formula; system; theory; remark; result
the reaction O2* → 2 O* on Ir(111) precovered with 1.9 (EtCp) per nm²; 1.61 nm² cell; RPBE//rev-vdW-DF2; not checked against measurements; reaction energy E_rxn, non-interacting separate adsorbates -1.74 eV
(111) surface of silicon with every outermost atom terminated by a single hydrogen atom; etch step (*Si)GeH(OH)2 → *Si(OH) + GeH(OH)(g) (GeH(OH) leaving), 1.15 nm² cell; HSE06-D3(BJ)//r²SCAN+rVV10 with a CCSD(T) cluster correction; r2SCAN+rVV10 missed its lab check on desorption; ΔE_rxn (to separated products) 1.16 eV
clean Ru(0001) surface; "reaction Ru(cymene)(chd) → C16H21Ru* + H* (by C-H scission; Ru(cymene)(chd) = (1,3-cyclohexadiene)(p-cymene)ruthenium) at a full inhibitor layer of bis(dimethylamino)dimethylsilane (bound by SiMe2(NMe2)2 → SiC6H17N2* + ½ H2; 1.9 per nm²), less one molecule per cell,, 1.57 nm² cell"; optB88-vdW//r²SCAN+rVV10; "not checked against measurements; a spectator ligand has slipped on or left its metal"; ΔE_rxn (separated reactants → adsorbed products) -1.74 eV
a-Si3N4 with 4.3 NH2/nm² and 4.3 NH/nm²; "reaction N-H* + WCl5 → N-WCl4* + HCl at a full inhibitor layer of acetic acid (bound by AcOH + NH2* → C2H3O2* + NH3; 4.3 per nm²), less one molecule per cell,, 1.16 nm² cell"; optB88-vdW//r²SCAN+rVV10; "not checked against measurements; its edge-sharing tetrahedra may be unusually reactive; one patch of a glass that a learned potential made; the slab has a lower form"; reaction energy from the separated reactants to the separated products -0.59 eV
amorphous SiBCN with 8 at.% H (Si28B24N54C8H10 model); reaction Si-C + H2 → Si-H + H-C of one molecule with one Si-C bond, mean over 3 typical bonds; r²SCAN+rVV10; "this method missed its lab check on reaction energies; the glass is a bond-switching model; this glass's gap and easiest reactions may be those of defects; many such bonds gave no path"; ΔE_rxn (vs. free molecule + empty glass, negative = favourable) 0.91 eV
hydrogenated amorphous silicon carbide (SiC:H) with 42% H (modelled as Si40C44H60); reaction Si-Si + HF → Si-F + H-Si of one molecule with one Si-Si bond, at one 2.4 Å bond picked as typical, with the attacked Si bonded to 1 H, 1 C and 2 Si, and the leaving Si to 3 C and 1 Si at angles of 89°, 111° and 119° to the bond; r²SCAN+rVV10; "this method missed its lab check on reaction energies; the glass is a bond-switching model"; ΔE_rxn (vs. free molecule + empty glass, negative = favourable) -0.38 eV
reaction cyclo[CCCCHCHCH]* → CCHCHCHCC* on Si-terminated tetragonal WSi2(112); -; r²SCAN+rVV10//rev-vdW-DF2; not checked against measurements; reaction energy E_rxn, non-interacting separate adsorbates 0.83 eV
step BH3* + Cl* → BH2* + HCl* on Rh(111) with a preadsorbed Cl coverage of 4.0 nm⁻²; 1.01 nm² cell; RPBE//rev-vdW-DF2; "not checked against measurements; an adsorbed state may be short-lived"; reaction energy E_rxn, non-interacting separate adsorbates 0.81 eV